Ba2P2Se6 [P21/c, No. 14]
functional: r²SCAN+rVV10
electron mass (at 21° from the normal to the bc plane): 0.99 m_e
electron mass (along b): 1.1 m_e
electron mass (at 21° from c): 1.3 m_e

LiSrScBr6 [P-31c]
functional: r²SCAN+rVV10
electron mass (in the ab plane): 12 m_e
electron mass (along c): 24 m_e

cesium zinc manganese chloride (Cs3ZnMn2Cl9) [R3m, No. 160]
functional: r²SCAN+U+rVV10
electron mass (in the ab plane): 0.62 m_e
electron mass (along c): 1.9 m_e

Ba2Ag2TeSe2 [C2/m]
functional: r²SCAN+rVV10
electron mass (normal to the bc plane): 0.23 m_e
electron mass (along b): 0.25 m_e
electron mass (along c): 0.37 m_e

C13H16F3NO [P-1, No. 2]
functional: r²SCAN+rVV10
electron mass (at 13° from the normal to the bc plane): 3.3 m_e
electron mass (at 2° from b): 7.4 m_e

CaIBr [P21/m, No. 11]
functional: r²SCAN+rVV10
electron mass (at 18° from a): 0.60 m_e
electron mass (along b): 0.80 m_e
electron mass (at 18° from the normal to the ab plane): 1.2 m_e

MnInBr2Cl [P21/m, No. 11]
functional: r²SCAN+U+rVV10
electron mass (along b): 0.52 m_e
electron mass (at 8° from [10−1]): 2.0 m_e
electron mass (at 10° from [101]): 2.6 m_e

In2PaBr4Cl2 [C2/m, No. 12]
functional: r²SCAN+rVV10
electron mass (along b): 3.7 m_e
electron mass (at 13° from a): 7.8 m_e
electron mass (at 13° from the normal to the ab plane): 14 m_e